Calculations on a C atom (bonded to H, N and 2 C; C-N 1.47 Å, C-C 1.52 to 1.53 Å) of gaseous N,N'-diisopropyl-N'',N''-dimethylguanidine (Hguan) (isolated molecule) with RPBE ΔSCF on r2SCAN+rVV10 geometries yield a C 1s BE (vs. E_vac, one-point calibration to experiment) of 291.37 eV and a C 1s chemical shift referenced to the carbon atom bonded to 4 H in the free CH4 molecule of 0.53 eV.
With PBE0-D3(BJ), we obtain for the gas-phase reaction CH2CHCHO → CH2CH + HCO (remark: not checked against measurements) a ΔH_298K of reaction of 401.6 kJ/mol and a molar reaction entropy at 298 K, 1 bar of 180 J/(mol K).
With r2SCAN + a Boltzmann size-effect model, we obtain for CaNi2Si2 in I4/mmm, tetragonal ((001) top surface, current along [100], single crystal with fully diffuse surfaces) (remark: not checked against measurements; its bulk resistivity comes from a calculation that missed its lab check) a thin-film resistivity at 295 K and 5 nm thickness of 19.7 uOhm cm, a thin-film resistivity at 295 K and 10 nm thickness of 17.0 uOhm cm and a thin-film resistivity at 295 K and 20 nm thickness of 15.3 uOhm cm.
With harmonic transition-state theory on r2SCAN+rVV10//rev-vdW-DF2, we obtain for the reaction of adsorbed cyclo[CCHCH(O)CHCH] with adsorbed O to adsorbed cyclo[CCCH(O)CHCH] and OH on Ir(211) (remark: the same calculation in rev-vdW-DF2 missed its lab check on barriers) a 200 °C forward rate constant per site at unit coverages, log10(k/s⁻¹) of -1.2, a 300 °C forward rate constant per site at unit coverages, log10(k/s⁻¹) of 1.3, a 400 °C forward rate constant per site at unit coverages, log10(k/s⁻¹) of 3.1 and a base-10 logarithm of the per-site reverse rate constant in s⁻¹ at 300 °C and unit coverages of -0.5.
With transition-state theory on rev-vdW-DF2//r2SCAN+rVV10, we obtain for bis(cyclopentadienyl)ruthenium adsorbed on a full inhibitor layer of acetic acid (bound by AcOH + OH* → C2H3O2* + H2O; 3.4 per nm²) on amorphous SiO2 with 4.1 OH per nm² (1.45 nm² cell, gas at 10 Pa) (remark: not checked against measurements; one patch of a glass that a learned potential made; the slab has a lower form; with estimated vibrations) a log10 of the equilibrium fractional coverage by the intact molecule at 250 °C, ignoring reactions of -7.5.
With B2GP-PLYP-D3(BJ)//ωB97X-D3(BJ), we obtain for gaseous AlH3 (name: aluminium trihydride) (remark: not checked against measurements) a vertical first electron affinity of 0.09 eV, an adiabatic electron affinity of 0.27 eV and a VDE (anion) of 0.86 eV.
With PBE0-D3(BJ)/SMD//B3LYP-D4, we obtain for Si-C bond scission in Si(OSiH3)3-CH3 (low-k SiCOH cluster model) by aqueous OH⁻ in the presence of N(CH3)4⁺ (3 further explicit waters, etchant at 1 mol/L, its parts already together, associative path) (remark: this method missed its lab check) a ΔG(separated reactants → reactant complex) at 25 °C of 33.0 kJ/mol, a G(TS1) − G(separated reactants) for Si–O formation at 25 °C of 60.2 kJ/mol, a G_rel of the intermediate (adduct, 25 °C, separated reactants as reference) of 23.7 kJ/mol, a Gibbs free energy of TS2 (Si–C bond cleavage with H transfer) relative to the separated reactants at 25 °C of 132.9 kJ/mol and a Gibbs free energy change from the separated reactants to the product complex at 25 °C of -100.8 kJ/mol.
Calculations on the removal of one oxygen atom from an isolated GeOF2 molecule to leave GeF2 with CCSD(T)//ωB97X-D3(BJ) (remark: not checked against measurements) yield a BDE(0 K) of 3.03 eV.
Calculations on the reaction SiHCl3(g) → SiHCl2* + Cl* (dissociative adsorption) at the two atoms of one dimer (bare Si and bare Si) on otherwise Cl-terminated Si(001)-(2×1) (2.36 nm² cell) with transition-state theory on rev-vdW-DF2//r2SCAN+rVV10 (remark: r2SCAN+rVV10 missed its lab check on barriers) yield a lg(r/s⁻¹) per free surface site, gas → TS, 1 Torr, 400 °C of 2.5, a lg(r/s⁻¹) per free surface site, gas → TS, 1 Torr, 600 °C of 2.2, a lg(r/s⁻¹) per free surface site, gas → TS, 1 Torr, 800 °C of 2.1, a lg(r/s⁻¹) per free surface site, gas → TS, 1 Torr, 1000 °C of 2.0, a lg(k/s⁻¹), adsorbed state → TS, at 400 °C of 9.9 and a lg(k/s⁻¹), adsorbed state → TS, at 600 °C of 10.4.
Calculations on outward hopping of atomic F at the Al(111) facet (2.0 F atoms/nm², from its most stable site up to 2.15 Å deep to that on the surface) with rev-vdW-DF2 (remark: not checked against measurements) yield a ZPE-uncorrected overall barrier of 0.31 eV, a zero-point energy (ZPE) contribution to the activation barrier of -0.01 eV and a frequency prefactor evaluated at 300 °C of 3.5e+12 s⁻¹.
Calculations on Ge(SiH3)F2-H + OH⁻ (aqueous Ge-H cleavage, SiGe cluster model) (3 further explicit waters, etchant at 1 mol/L, associative path) with DLPNO-CCSD(T)/CBS//B3LYP-D4 plus ωB97M-V/SMD solvation (remark: this method missed its lab check; rough, as its top isn't a saddle; ωB97M-V's barriers for Ge and SiGe are far above those from measured etch rates) yield an activation free energy at 25 °C (largest rise from the reactants or any earlier minimum) of 133.7 kJ/mol and a log10(k_Eyring/s⁻¹) per bond at 25 °C with 1 mol/L etchant of -10.6.
Calculations on an O atom (bonded to 1 In, 1 Ga and 1 Zn; 2.97 Å from the defect) at interstitial H (charge -1; as a hydroxyl; nearest metals Zn at 2.5 Å, Zn at 2.5 Å, Zn at 2.6 Å, Ga at 2.7 Å and In at 2.8 Å) in amorphous multicomponent oxide with In, Ga and Zn cations in a mole ratio of 1:1:2 with r2SCAN (remark: such values missed their lab check; a learned potential made the glass; metals trap two of the electrons, and in HSE06 such forms are almost never as stable as charge +1; includes a lasting rearrangement of the glass) yield a C_Q(¹⁷O) of 4.92 MHz and a quadrupolar asymmetry parameter ηQ of 0.22.
Calculations on gas-phase dissociative attachment (e + In(NCO)3 → NCO⁻ + In(NCO)2) with ωB97M-V//ωB97X-D3(BJ) (remark: not checked against measurements) yield an Eth (thermochemical, 0 K) of 0.05 eV.
Calculations on the removal of one surface atom as NiI2(g) on initially clean NiSi(010) (Pnma setting, b the shortest axis) after adsorption of 7.1 I/nm² (1.13 nm² cell) with rev-vdW-DF2//r2SCAN+rVV10 (remark: not checked against measurements; a rebuilt layer, which a real surface needn't reach; an upper bound; the starting surface has a lower form) yield a lowest removal energy found among the sites, with any ligands supplied by the surface of 4.15 eV.
With transition-state theory on r2SCAN+rVV10, we obtain for the reaction O-H* + Hf(MeCp)2Me(OMe) → O-Hf(MeCp)2(OMe)* + CH4 (Hf(MeCp)2Me(OMe) = methoxo(methyl)bis(methylcyclopentadienyl)hafnium) on β-Si3N4(0001) with surface group densities of 6.0 nm⁻² (OH) and 6.0 nm⁻² (NH) (1.50 nm² cell, gas at 10 Pa) (remark: not checked against measurements; the slab has a lower form; with estimated vibrations) an Arrhenius-form activation energy for release of the gaseous product from the surface at 250 °C of 0.13 eV, a log10 A (s⁻¹) for desorption of the gaseous product at 250 °C of 12.5 and a common logarithm of k_des in s⁻¹ for the volatile product at 250 °C of 11.3.
Calculations on the reaction Hf(NEtMe)4 → Hf(NEtMe)3* + NEtMe* (Hf(NEtMe)4 = tetrakis(ethylmethylamido)hafnium) at a full inhibitor layer of butylphosphonic acid (bound by BuPO3H2 → PC4H10O3* + ½ H2; 5.4 per nm²), less one molecule per cell, on W(110) (clean surface) (1.48 nm² cell, gas at 10 Pa) with transition-state theory on optB88-vdW//r2SCAN+rVV10 (remark: not checked against measurements; a surface atom is drawn up, over an unknown barrier; from a constrained structure, not a true saddle; its electronic state is in doubt; the final products' energy is unknown; the inhibitors move aside, over an unknown barrier; the reference layer relaxed to a lower form; with estimated vibrations) yield a log10 of the net turnover frequency in s⁻¹ at 150 °C, neglecting competing reactions of -134.3, a log10 of the net turnover frequency in s⁻¹ at 250 °C, neglecting competing reactions of -110.0 and a log10 of the net turnover frequency in s⁻¹ at 350 °C, neglecting competing reactions of -93.5.
With rev-vdW-DF2, we obtain for the fragmentation of adsorbed Mo(PF3)4 into Mo(PF3)3 and PF3 adspecies on Si-terminated Mo3Si(110) a Mo–P distance in the transition state, breaking bond of 3.40 angstrom, a ν_imag of the transition state (magnitude, slab frozen) of 68 1/cm, a net QTAIM charge on the adsorbate in the transition state of -0.33 e and a change in forward activation energy on including zero-point energy of -0.06 eV.
Calculations on the reaction Si-O + HCl → Si-Cl + H-O of one molecule with one Si-O bond in phosphorus-doped oxide (PSG) with 1 P per 8 Si (Si32P4O74 cell) (at one 1.63 Å bond picked for a low transition state, with the attacked Si bonded to 4 O, and the leaving O to 2 Si at an angle of 127° to the bond) with r2SCAN+rVV10 (remark: the glass is a bond-switching model) yield a zero-point correction ΔE_ZPE for the intact molecule adjacent to the bond before reaction (vs. isolated molecule and pristine glass) of 0.04 eV and a ZPE-corrected minus uncorrected reaction energy (both measured from the free gas and the empty glass) of 0.13 eV.
With LAK on r2SCAN geometries, we obtain for a Ga atom (bonded to 4 O; to 5 O without the defect; 3.30 Å from the defect) at an O vacancy holding one H (charge +1; as H on metal; the missing O was bonded to 1 In, 1 Ga and 2 Zn; nearest metals Zn at 2.0 Å, Zn at 2.0 Å, Ga at 2.2 Å, In at 2.9 Å and Zn at 3.1 Å) in amorphous multicomponent oxide with In, Ga and Zn cations in a mole ratio of 2:1:2 (remark: such values missed their lab check; a learned potential made the glass; includes a lasting rearrangement of the glass) a ⁷¹Ga quadrupolar coupling constant C_Q of 20.3 MHz.
Calculations on SiClI3 adsorbed on Si-terminated hexagonal MoSi2(10-11) with rev-vdW-DF2 (remark: this method missed its lab check on binding energies) yield an adsorption Gibbs free energy ΔG_ads(T, p) at T = 200 °C and p = 10 Pa, harmonic approximation of 0.64 eV, an adsorption Gibbs free energy ΔG_ads(T, p) at T = 300 °C and p = 10 Pa, harmonic approximation of 0.91 eV and an adsorption Gibbs free energy ΔG_ads(T, p) at T = 400 °C and p = 10 Pa, harmonic approximation of 1.18 eV.
Calculations on brittle cleavage along a (0001) sheet of P solutes occupying Co lattice sites in Co in P63/mmc, hexagonal (4.78 P per nm² or 1 per 4 primitive cells of the plane, neutral cell, cut between atomic planes 1.98 Å apart) with RPBE on rescaled PBEsol geometries (remark: the same calculation in PBEsol missed its lab check) yield a change in relaxed work of separation per P atom (bulk-to-surface segregation energy, negative if embrittling) of -0.99 eV and a relative change in relaxed cleavage energy compared with the pristine crystal of -19.0 %.
Calculations on Cr-doped wurtzite AlN with Cr on 16.7% of cation sites (stress-free, one quasi-random Al40Cr8N48 cell, single domain) with r2SCAN (remark: the same calculation in r2SCAN+rVV10 missed its lab check; the gap is narrow, which makes responses unsure) yield a substrate-clamped piezoelectric response d33,f along c of 5.51 pm/V.
With ωB97M-V//ωB97X-D3(BJ), we obtain for the gas-phase dissociative electron attachment e⁻ + GeH3(SMe) → GeH2(SMe) + H⁻ (remark: not checked against measurements) an Eth (thermochemical, 0 K) of 2.63 eV.
Calculations on a Si_N center in ordered Sc0.125Al0.875N in Cm, monoclinic (an ordered alloy, on the 2a site with 4 Al neighbours at a mean 1.94 Å) with DD-RSH-CAM (remark: this method missed its lab check) yield a (+5/+1) level relative to the valence band maximum of 2.34 eV, a (+5/+1) level's depth below the conduction band minimum of 3.68 eV, a (+1/0) level relative to the valence band maximum of 2.66 eV, a donor ionization energy (+1/0) of 3.36 eV, an acceptor ionization energy (0/−1) of 3.27 eV and a (0/−1) level's depth below the conduction band minimum of 2.75 eV.